Calculated properties

- Cd<sub>3</sub>STe<sub>2</sub> (P3m1, trigonal), neutral Vac<sub>S</sub> (site 1 of 2), 48-atom simulation cell, with respect to the elemental phases: vdW-DF2 (remark: doubtful: it includes the strain energy of another functional's geometry) E<sub>form</sub> 1.77 eV
- L12 TiAl3 (Pm-3m), In substituting for Al, 1 in 24: TM (remark: doubtful: it includes the strain energy of another functional's geometry) substitution energy 0.71 eV
- CuSn2 (Fm-3m): HISS average volume per atom 22.0 Å³/atom
- AgCu<sub>2</sub>Al<sub>4</sub> (I4mm, tetragonal), (100) surface plane, 5.5 Å thick film: HSE06 calculated bandgap energy 0.00 eV
- LiCeCu2P2, (11-20) film, about 8 Å thick, with La for the outermost Ce: r²SCAN largest local magnetic moment (spin contribution) 0.904 μ_B
- Ca3Hg2AsP3 (Cm): HSE06 average volume per atom 22.8 Å³/atom
- LaFeIrSi<sub>2</sub> (I-4m2, tetragonal), (100) surface plane, 6.1 Å thick film: PBEsol (remark: doubtful) electronic density of states near the Fermi level (within about 0.2 eV) 0.759 states/eV per atom, electron spin polarization in an energy window around E<sub>F</sub> -19.88 %, largest local magnetic moment (spin contribution) 2.010 μ_B
- Ga<sub>4</sub>AsBi<sub>3</sub> (P-43m, cubic), neutral Vac<sub>As</sub>, 32-atom simulation cell, with respect to the elemental phases: PET-OMat-S (machine-learned potential) E<sub>form</sub> 2.29 eV
- HfNb<sub>2</sub>Si<sub>2</sub> (P4/mbm, tetragonal), (100) surface plane, 6.8 Å thick film: HISS+SOC electronic density of states near the Fermi level (within about 0.2 eV) 0.638 states/eV per atom
- Ti4GaGeN2 (P-6m2), (11-20) surface, 7.5 Å film: HSE06 work function 3.39 eV
- PdAgSn4 (P4/mmm), (101) surface, 11.4 Å film: rev-vdW-DF2 work function 4.28 eV
- GaAl<sub>7</sub>As<sub>4</sub>Sb<sub>4</sub> (R3m, rhombohedral), neutral Ga<sub>Sb</sub> (site 1 of 4), 48-atom host supercell: PBEsol average outward relaxation of the first-neighbor shell around the defect -0.140 Å, largest host-atom relaxation distance 0.196 Å
- Zr<sub>2</sub>CoRuSi<sub>2</sub> (C2/m, monoclinic): SevenNet-l3i5 (machine-learned potential) ZrCoSi–ZrRuSi mixing energy (Cmcm endmembers as reference) -28.71 meV per atom
- famatinite Cu3SbS4 (I-42m), Ni substituting for Cu (site 1 of 2), 1 in 12: r²SCAN electronic density of states near the Fermi level (within about 0.4 eV) 0.340 states/eV per atom
- YIrSi (Pnma): PBEsol electronic density of states near the Fermi level (within about 0.4 eV) 0.436 states/eV per atom
- W<sub>2</sub>Mo (I4/mmm, tetragonal), (110) surface plane, 11.1 Å thick film: LDA electronic density of states near the Fermi level (within about 0.2 eV) 0.800 states/eV per atom